We ran r2SCAN meta-GGA on an O atom (bonded to 1 In, 1 Ga and 1 Zn; 3.87 Å from the defect) at interstitial H (charge -1; as H on metal; nearest metals In at 1.7 Å, Ga at 2.9 Å, In at 2.9 Å, Ga at 3.4 Å and Ga at 3.5 Å) in underdense amorphous InGaZnO4 of density 5.53 g/cm³ (remark: such values missed their lab check; a learned potential made the glass; usually not the lowest form at this charge; includes a lasting rearrangement of the glass) and found that its quadrupole coupling C_Q of ¹⁷O is 4.12 MHz and its field-gradient asymmetry η is 0.69. When P on N's site next to interstitial F in wurtzite GaN [P63mc] (charge +3) is calculated with r2SCAN meta-GGA, the Bader charge of N (one atom 3.0 Å from the defect's centre) is -1.58 e, the Bader charge of N (one atom 3.3 Å from the defect's centre) is -1.59 e, the Bader charge of N (one atom 3.4 Å from the defect's centre) is -1.59 e, the Bader charge of Ga (mean over 2 atoms 3.5 Å from the defect's centre) is 1.62 e, the Bader charge of N (one atom 3.6 Å from the defect's centre) is -1.60 e and the Bader charge of N (one atom 3.8 Å from the defect's centre) is -1.59 e. When AlI(N(CH3)2)2 adsorbed on the Al termination of γ-TiAl(110) is calculated with RPBE//rev-vdW-DF2 (remark: the same calculation in rev-vdW-DF2 missed its lab check on binding energies), the harmonic free energy of adsorption at 10 Pa (200 °C) is 0.23 eV, the harmonic free energy of adsorption at 10 Pa (300 °C) is 0.55 eV and the harmonic free energy of adsorption at 10 Pa (400 °C) is 0.88 eV. We ran rev-vdW-DF2 with HSE06 band edges on substitutional nickel on the yttrium site in monoclinic Al3YN4 [Cm] (an ordered alloy, with the pure elements as reservoirs) (remark: not checked against measurements) and found that its formation energy with Fermi level in mid gap is 3.50 eV and its most stable charge with Fermi level in mid gap is 0.00 e.